Computed values

At the r2SCAN+rVV10 level, monoclinic PdCuK2Cl6 (space group P21/m) shows a heat of formation of -1.36 eV/atom.